First-principles data

With DFT (PBEsol), we obtain for ordered Sn0.5Ge0.5Se (Cmc21) a volume of 24.5 Å3/atom. With HSE06@PBE, we obtain for Al2Ga2P2AsSb (Cm) (4 + 4 superlattice) a computed energy gap of 1.24 eV. Calculations on a sheet of MoSeTe (two layers, parallel, Te over Mo) with HSE06 hybrid DFT yield a computed minimum direct band gap of 1.215 eV. With r2SCAN+D3(BJ)+SOC, we obtain for a 2D sheet of WSSe (bilayer, 180° twist, S above a hollow site) (remark: doubtful) an electron affinity of 3.41 eV. With DFT (PBE), we obtain for ordered Al0.5Ga0.5P (P3m1) (m/n superlattice, m = 1, n = 1) a theoretical density of 3.156 g/cm3, a nearest-neighbor distance averaged over all atoms of 2.381 Å, an a-axis lattice constant of 3.884 Å, a c lattice constant of 6.389 Å, a mean interatomic distance between aluminum and its 4 nearest neighbouring atoms of 2.381 Å and a mean interatomic distance between gallium and its 4 nearest neighbouring atoms of 2.387 Å. Calculations on Li2NbBiO6 (R32) (m/n superlattice, m = 2, n = 2) with SevenNet-0 (machine-learned potential) yield a volume of 11.8 Å3/atom. With r2SCAN meta-GGA, we obtain for HfZrGeSiO8 (P2) (m/n superlattice, m = 2, n = 2) a volume of 10.1 Å3/atom. With mBJ, we obtain for YLuO3 (P3m1) (m/n superlattice, m = 3, n = 3) a computed energy gap of 5.72 eV.